Calculated properties

* β-Si3N4(0001) slab terminated by 6.0 NH2 and 6.0 NH per square nanometer of surface, surface N atom (bonded to H and Si, and to Si of the adsorbate; donating an H bond to N; level with the adsorbate-free surface's top heavy atom) beside the adsorbed product of the step N-SiH2(NEt2)* + NH2 → N-SiH(NH2)(NEt2)* + H (earlier: SiH2(NEt2)2 binds at N-H and loses NEt2 as HNEt2), coverage 0.67 × 10¹⁴ cm⁻²: PBEsol ΔSCF on r2SCAN+rVV10 geometries (remark: its lab check passed, but had no case like this; the product may have lower forms) core-level N 1s binding energy (from the vacuum level of the adsorbate-free surface, calibrated to one measured line) 401.36 eV, core-level N 1s binding-energy shift (relative to the substrate's own line) 0.81 eV
* hydroxylated m-HfO2(001) at a bridging OH coverage of 7.6 nm⁻², N atom (in C8H26N4Zr; bonded to 2 C and Zr; one of 2 alike) of reacted Zr(NMe2)4 (turned into C8H26N4Zr (with H2 from the slab, on O)), coverage 0.95 × 10¹⁴ cm⁻²: r2SCAN ΔSCF on r2SCAN+rVV10 geometries (remark: its lab check passed, but had no case like this; other products may be lower) core-level N 1s binding energy (from the vacuum level of the adsorbate-free surface, calibrated to one measured line) 403.07 eV
* clean (10-10)-oriented GaN surface, N atom (bonded to 2 C, and to Ga of the surface) of intact adsorbed pyridine, coverage 1.01 × 10¹⁴ cm⁻²: HSE06 ΔSCF on r2SCAN+rVV10 geometries (remark: its lab check passed, but had no case like this; less sure, as electrons probably drifted into a level that the hole pulls down) core-level N 1s binding energy (from the vacuum level of the adsorbate-free surface, calibrated to one measured line) 405.59 eV, core-level N 1s binding-energy shift (relative to the substrate's own line) 3.80 eV
* Cu(111) (clean surface), N atom (bonded to 2 C and Si, and to Cu of the surface) of intact adsorbed SiH3(NMe2), coverage 1.14 × 10¹⁴ cm⁻²: RPBE ΔSCF on r2SCAN+rVV10 geometries (remark: its lab check passed, but had no case like this) core-level N 1s binding energy (from the Fermi level, calibrated to one measured line) 398.98 eV
* clean (100)-oriented TiN surface, N atom (in C12H29N3Ta; bonded to C and Ta, and to Ti of the surface) of the adsorbed product of the step Ta(NtBu)(NEt2)3 → Ta(NtBu)(NEt2)2* + NEt2*, coverage 0.86 × 10¹⁴ cm⁻²: RPBE ΔSCF on r2SCAN+rVV10 geometries (remark: its lab check passed, but had no case like this; the product may have lower forms; the hole is probably overscreened in this small cell) core-level N 1s binding energy (from the Fermi level, calibrated to one measured line) 397.44 eV, core-level N 1s binding-energy shift (relative to the substrate's own line) 0.22 eV
* pristine (101) facet of anatase TiO2, N atom (bonded to 2 C and Si) of intact adsorbed SiH(NMe2)3, coverage 0.86 × 10¹⁴ cm⁻²: r2SCAN ΔSCF on r2SCAN+rVV10 geometries (remark: its lab check passed, but had no case like this; at best metastable, as a reacted form is lower) core-level N 1s binding energy (from the vacuum level of the adsorbate-free surface, calibrated to one measured line) 404.37 eV
* α-cristobalite SiO2(101) with 4.9 NH2 per nm², surface N atom (bonded to H, and to C of the adsorbate; 2.0 Å above the adsorbate-free surface's top heavy atom) beside reacted CO (turned into CH2NO (with NH2 from the slab, on Si)), coverage 0.61 per nm²: r2SCAN ΔSCF on r2SCAN+rVV10 geometries (remark: its lab check passed, but had no case like this; one of several forms of this termination; the surface is metastable, as it has a lower form; other products may be lower; less sure, as electrons probably drifted into a level that the hole pulls down) core-level N 1s binding energy (from the vacuum level of the adsorbate-free surface, calibrated to one measured line) 402.98 eV